- Sr2ZrSnO6 (space group P2_1/c, No. 14), (010)-oriented surface, thickness t = 5.8 Å: SG4 EA 1.93 eV
- Sr2PdO4 (space group Pbam, No. 55), (010)-oriented surface, thickness t = 14.6 Å: OFR2 EA 2.79 eV
- RbMgSb (space group P4/nmm, No. 129), (100)-oriented surface, thickness t = 17.0 Å: r2SCAN meta-GGA EA 2.20 eV
- Ga4AlN2P3, (11-20) film, about 7 Å thick (on the ordered crystal's own axes): HSE06 hybrid DFT (remark: doubtful: this k-mesh is coarse for a metal) EA 3.90 eV
- platinum disulfide, neutral Vac(S) in a sheet, periodic cell with 36 atoms: mBEEF (remark: doubtful) EA 5.14 eV
- Cu2SiSe3 (space group Cmc21), (100) surface, 17.2 Å film: HISS EA 3.41 eV
- uranyl metaborate (space group C2, No. 5), sheet, 3-layer stack: rVV10 EA 5.93 eV
- SrCaNCl (space group R3m), (11-20) surface, 11.2 Å film: SCAN+rVV10 EA 1.48 eV
- ordered GeS0.4Se0.4Te0.2 (space group R3m, No. 160), (11-20)-oriented surface, thickness t = 3.9 Å: r2SCAN meta-GGA EA 3.90 eV
- ordered In0.6Ga0.4P0.2As0.8 (space group Cm, No. 8), (010)-oriented surface, thickness t = 4.2 Å: r²SCAN+rVV10 EA 3.54 eV
- ordered Sr0.5Ca0.5TiO3 (space group I-42m, No. 121), (100)-oriented surface, thickness t = 8.1 Å: LDA+U EA 3.60 eV
- GeAsSe (space group C2/m), sheet, 5 layers: rVV10 EA 4.75 eV
- IrF4 (space group Fdd2), (010) surface, 9.5 Å film: DFT (PBEsol) EA 7.08 eV
- Si2Se, neutral Se(Si) (next to 2 Se and 2 Si) in a sheet, periodic cell with 24 atoms: HSE06 hybrid DFT (remark: doubtful) EA 4.63 eV
- Cs2SnCl2I2 (space group I4/mmm), (100) surface, 5.5 Å film: r2SCAN meta-GGA EA 2.19 eV
- Sr4PbSe5 (space group I4/m, No. 87), (100)-oriented surface, thickness t = 14.7 Å: r2SCAN meta-GGA EA 2.17 eV
- ZrSSe (space group P2/m, No. 10), sheet, 4-layer stack: HISS EA 5.28 eV
- Pb2Cd2SnSe5 (space group R-3m), (11-20) surface, 6.3 Å film: r2SCAN meta-GGA EA 4.41 eV
- GaAl2AsSb2 (space group Cm), (010) surface, 6.4 Å film: r2SCAN meta-GGA EA 4.83 eV
- Cu4ZrS4 (space group I-42m, No. 121), (001)-oriented surface, thickness t = 5.3 Å: DFT-LDA EA 4.09 eV
- MgCu2SiSe4 (space group I-42m, No. 121), (100)-oriented surface, thickness t = 14.2 Å: DFT (PBEsol) EA 4.80 eV
- Ca2Nb2O7 (space group C2/m), (110) surface, 5.5 Å film: r2SCAN meta-GGA EA 2.69 eV
- BaCuSeF (space group P4/nmm, No. 129), (100)-oriented surface, thickness t = 6.2 Å: HSE06 hybrid DFT EA 1.82 eV
- Cu2SnSSe2 (space group Cmc2_1, No. 36), (110)-oriented surface, thickness t = 11.8 Å: r2SCAN meta-GGA EA 4.79 eV